DFT results

* GaAl4As3Sb2 in Cm, neutral Sb-on-Al antisite (site 1 of 4), 30-atom cell, from the pure elements: PBE+D4 (remark: doubtful: it includes the strain energy of another functional's geometry) ΔEf 1.90 eV